non-crystalline In–Ga–Zn oxide with [In]:[Ga]:[Zn] = 2:1:3, In atom (bonded to 6 O; to 5 O without the defect; 3.62 Å from the defect) at interstitial H (charge -1; as H on metal; nearest metals Zn at 1.7 Å, In at 1.9 Å, Zn at 2.9 Å, Zn at 3.4 Å and Ga at 3.5 Å) by r²SCAN (remark: not checked against measurements; a learned potential made the glass; usually not the lowest form at this charge; includes a lasting rearrangement of the glass; without the cell's charged background, about 0.2 eV higher per unit of positive charge; with the core hole its sign may differ) -> initial-state In 1s binding-energy shift (relative to its element's mean in the defect-free film) -0.02 eV, initial-state In 1s binding-energy shift (relative to the same atom without the defect) -0.34 eV
non-crystalline In–Ga–Zn oxide with [In]:[Ga]:[Zn] = 5:1:3, In atom (bonded to 5 O; 3.24 Å from the defect) at interstitial H (charge -1; as H on metal; nearest metals Zn at 1.7 Å, In at 1.9 Å, Zn at 2.5 Å, Ga at 2.9 Å and In at 3.2 Å) by r²SCAN (remark: not checked against measurements; a learned potential made the glass; usually not the lowest form at this charge; without the cell's charged background, about 0.2 eV higher per unit of positive charge; with the core hole its sign may differ) -> initial-state In 1s binding-energy shift (relative to its element's mean in the defect-free film) 0.29 eV, initial-state In 1s binding-energy shift (relative to the same atom without the defect) 0.05 eV
amorphous ternary oxide containing indium and gallium in a mole ratio of 3 to 1, In atom (with a share of the trapped electrons; neighbours O at 2.04, 2.10, 2.12, 2.24 and 2.37 Å; nearest metal Ga at 3.12 Å; 2.25 Å from the defect) at an O vacancy (charge 0; the missing O was bonded to 2 In and 2 Ga; nearest metals Ga at 1.7 Å, In at 2.3 Å, Ga at 2.4 Å, In at 2.5 Å and Ga at 3.5 Å) by r²SCAN (remark: not checked against measurements; a learned potential made the glass; the structure isn't a minimum in HSE06; it may ionize in a larger cell; with the core hole its sign may differ) -> initial-state In 1s binding-energy shift (relative to its element's mean in the defect-free film) 0.31 eV, initial-state In 1s binding-energy shift (relative to the same atom without the defect) 0.54 eV
amorphous ternary oxide containing indium and gallium in a mole ratio of 1 to 2, In atom (bonded to 5 O; to 6 O without the defect; 3.08 Å from the defect) at an O vacancy holding one H (charge +1; as H on metal; the missing O was bonded to 3 Ga; nearest metals Ga at 1.9 Å, Ga at 1.9 Å, Ga at 2.6 Å, In at 3.2 Å and Ga at 3.3 Å) by r²SCAN (remark: not checked against measurements; a learned potential made the glass; without the cell's charged background, about 0.2 eV higher per unit of positive charge; with the core hole its sign may differ) -> initial-state In 1s binding-energy shift (relative to its element's mean in the defect-free film) 0.06 eV, initial-state In 1s binding-energy shift (relative to the same atom without the defect) 0.28 eV
amorphous In-Ga-Zn oxide (In:Ga:Zn = 3:1:1), In atom (bonded to 5 O; 3.48 Å from the defect) at an O vacancy (charge 0; the missing O was bonded to 1 In and 2 Ga; nearest metals In at 1.5 Å, Ga at 1.6 Å, Ga at 2.4 Å, Zn at 2.7 Å and In at 3.4 Å) by r²SCAN (remark: not checked against measurements; a learned potential made the glass; with the core hole its sign may differ) -> initial-state In 1s binding-energy shift (relative to its element's mean in the defect-free film) 0.41 eV, initial-state In 1s binding-energy shift (relative to the same atom without the defect) -0.04 eV
non-crystalline In–Ga–Zn oxide with [In]:[Ga]:[Zn] = 1:2:1, In atom (bonded to 5 O; 2.94 Å from the defect) at an O vacancy holding two H (charge +2; as one H on metal and a hydroxyl; the missing O was bonded to 1 In, 1 Ga and 1 Zn; nearest metals Zn at 1.9 Å, Ga at 2.1 Å, In at 2.9 Å, Ga at 3.3 Å and Ga at 3.3 Å) by r²SCAN (remark: not checked against measurements; a learned potential made the glass; without the cell's charged background, about 0.2 eV higher per unit of positive charge; with the core hole its sign may differ) -> initial-state In 1s binding-energy shift (relative to its element's mean in the defect-free film) 0.30 eV, initial-state In 1s binding-energy shift (relative to the same atom without the defect) 0.20 eV
amorphous ternary oxide containing indium and zinc in a mole ratio of 2 to 1, In atom (bonded to 5 O; to 6 O without the defect; 2.34 Å from the defect) at an O vacancy holding two H (charge +2; as one H on metal and a hydroxyl; the missing O was bonded to 4 In; nearest metals In at 2.1 Å, In at 2.3 Å, In at 2.3 Å, In at 2.7 Å and Zn at 3.7 Å) by r²SCAN (remark: not checked against measurements; a learned potential made the glass; without the cell's charged background, about 0.2 eV higher per unit of positive charge; with the core hole its sign may differ) -> initial-state In 1s binding-energy shift (relative to its element's mean in the defect-free film) 0.18 eV, initial-state In 1s binding-energy shift (relative to the same atom without the defect) 0.15 eV
amorphous ternary oxide containing indium and zinc in a mole ratio of 1 to 5, In atom (bonded to 6 O; to 5 O without the defect; 3.19 Å from the defect) at interstitial H (charge -1; as a hydroxyl; nearest metals Zn at 2.4 Å, Zn at 2.4 Å, Zn at 2.6 Å, Zn at 2.8 Å and In at 2.9 Å) by r²SCAN (remark: not checked against measurements; a learned potential made the glass; it may ionize in a larger cell; metals trap two of the electrons, and in HSE06 such forms are almost never as stable as charge +1; without the cell's charged background, about 0.2 eV higher per unit of positive charge; with the core hole its sign may differ) -> initial-state In 1s binding-energy shift (relative to its element's mean in the defect-free film) 0.26 eV, initial-state In 1s binding-energy shift (relative to the same atom without the defect) 0.00 eV
amorphous ternary oxide containing indium and gallium in a mole ratio of 2 to 1, In atom (with a share of the trapped electrons; neighbours O at 2.09, 2.11, 2.14 and 2.45 Å; nearest metal In at 2.81 Å; 3.11 Å from the defect) at interstitial H (charge -1; as a hydroxyl; nearest metals Ga at 2.4 Å, In at 2.6 Å, Ga at 2.8 Å, In at 3.0 Å and In at 3.1 Å) by r²SCAN (remark: not checked against measurements; a learned potential made the glass; metals trap two of the electrons, and in HSE06 such forms are almost never as stable as charge +1; without the cell's charged background, about 0.2 eV higher per unit of positive charge; with the core hole its sign may differ) -> initial-state In 1s binding-energy shift (relative to its element's mean in the defect-free film) 0.22 eV, initial-state In 1s binding-energy shift (relative to the same atom without the defect) -0.23 eV
amorphous InGaZnO4 (cooled at 270 K/ps), In atom (bonded to 6 O; 3.76 Å from the defect) (the higher in shift of 2 such) at an O vacancy with one H 4.6 Å away (charge +1; as H on metal; the missing O was bonded to 1 In and 3 Zn; the metals nearest to the vacant site are Zn at 1.9 Å, Zn at 2.3 Å, In at 2.6 Å, Zn at 2.9 Å and Ga at 3.2 Å) by r²SCAN (remark: not checked against measurements; a learned potential made the glass; includes a lasting rearrangement of the glass; without the cell's charged background, about 0.2 eV higher per unit of positive charge; with the core hole its sign may differ) -> initial-state In 1s binding-energy shift (relative to its element's mean in the defect-free film) -0.09 eV, initial-state In 1s binding-energy shift (relative to the same atom without the defect) 0.24 eV
amorphous In2O3, In atom (with a share of the trapped electrons; neighbours O at 2.09, 2.14, 2.21 and 2.22 Å; nearest metal In at 3.16 Å; 4.34 Å from the defect) at interstitial H (charge -1; as a hydroxyl; nearest metals In at 2.5 Å, In at 2.7 Å, In at 2.8 Å, In at 2.9 Å and In at 2.9 Å) by r²SCAN (remark: not checked against measurements; a learned potential made the glass; it may ionize in a larger cell; metals trap two of the electrons, and in HSE06 such forms are almost never as stable as charge +1; includes a lasting rearrangement of the glass; without the cell's charged background, about 0.2 eV higher per unit of positive charge; with the core hole its sign may differ) -> initial-state In 1s binding-energy shift (relative to its element's mean in the defect-free film) 0.40 eV, initial-state In 1s binding-energy shift (relative to the same atom without the defect) 0.13 eV
non-crystalline In–Ga–Zn oxide with [In]:[Ga]:[Zn] = 2:1:2, In atom (bonded to 5 O; to 6 O without the defect; 3.95 Å from the defect) at an O vacancy holding one H (charge +1; as H on metal; the missing O was bonded to 2 Ga and 1 Zn; nearest metals Ga at 1.7 Å, Zn at 2.1 Å, Ga at 2.8 Å, Zn at 2.9 Å and In at 3.4 Å) by r²SCAN (remark: not checked against measurements; a learned potential made the glass; includes a lasting rearrangement of the glass; without the cell's charged background, about 0.2 eV higher per unit of positive charge; with the core hole its sign may differ) -> initial-state In 1s binding-energy shift (relative to its element's mean in the defect-free film) 0.29 eV, initial-state In 1s binding-energy shift (relative to the same atom without the defect) 0.41 eV
amorphous In-Zn oxide (In:Zn = 5:1), In atom (bonded to 6 O; 2.67 Å from the defect) at interstitial H (charge +1; as a hydroxyl; nearest metals In at 2.6 Å, In at 2.7 Å, In at 2.8 Å, In at 2.9 Å and In at 3.1 Å) by r²SCAN (remark: not checked against measurements; a learned potential made the glass; without the cell's charged background, about 0.2 eV higher per unit of positive charge; with the core hole its sign may differ) -> initial-state In 1s binding-energy shift (relative to its element's mean in the defect-free film) -0.32 eV, initial-state In 1s binding-energy shift (relative to the same atom without the defect) -0.05 eV
non-crystalline In–Ga–Zn oxide with [In]:[Ga]:[Zn] = 2:3:1, In atom (bonded to 5 O; to 4 O without the defect; 2.74 Å from the defect) at an O vacancy (charge +2; the missing O was bonded to 3 In; nearest metals In at 2.2 Å, In at 2.4 Å, In at 2.7 Å, Ga at 2.8 Å and Zn at 3.3 Å) by r²SCAN (remark: not checked against measurements; a learned potential made the glass; without the cell's charged background, about 0.2 eV higher per unit of positive charge; with the core hole its sign may differ) -> initial-state In 1s binding-energy shift (relative to its element's mean in the defect-free film) 0.04 eV, initial-state In 1s binding-energy shift (relative to the same atom without the defect) 0.31 eV
non-crystalline In–Ga–Zn oxide with [In]:[Ga]:[Zn] = 4:1:1, In atom (bonded to 6 O; 3.75 Å from the defect) at an O vacancy (charge +2; the missing O was bonded to 2 In and 1 Ga; nearest metals Ga at 2.2 Å, In at 2.3 Å, In at 2.4 Å, Zn at 3.0 Å and In at 3.0 Å) by r²SCAN (remark: not checked against measurements; a learned potential made the glass; includes a lasting rearrangement of the glass; without the cell's charged background, about 0.2 eV higher per unit of positive charge; with the core hole its sign may differ) -> initial-state In 1s binding-energy shift (relative to its element's mean in the defect-free film) -0.16 eV, initial-state In 1s binding-energy shift (relative to the same atom without the defect) 0.01 eV
non-crystalline In–Ga–Zn oxide with [In]:[Ga]:[Zn] = 3:1:2, In atom (with a share of the trapped electrons; neighbours O at 2.23, 2.25, 2.28 and 2.30 Å; nearest metal Zn at 3.10 Å; 1.66 Å from the defect) at an O vacancy with one H 3.3 Å away (charge -1; as H on metal; the missing O was bonded to 3 In and 1 Zn; the metals nearest to the vacant site are In at 1.7 Å, In at 2.1 Å, In at 2.5 Å, In at 2.7 Å and Zn at 3.7 Å) by r²SCAN (remark: not checked against measurements; a learned potential made the glass; it may ionize in a larger cell; metals trap two of the electrons, and in HSE06 such forms are almost never as stable as charge +1; without the cell's charged background, about 0.2 eV higher per unit of positive charge; with the core hole its sign may differ) -> initial-state In 1s binding-energy shift (relative to its element's mean in the defect-free film) 0.28 eV, initial-state In 1s binding-energy shift (relative to the same atom without the defect) 0.38 eV